Calculations on In4LaY (space group F-43m) with HSE03 (remark: without LO-TO splitting) yield a highest zone-center phonon frequency of 200 cm-1.
Calculations on the Ta-Ni-In compound TaNi6In (space group #123) with DFT (PBEsol) yield a lowest optical phonon at the zone centre (negative if imaginary) of 115.4 cm⁻¹.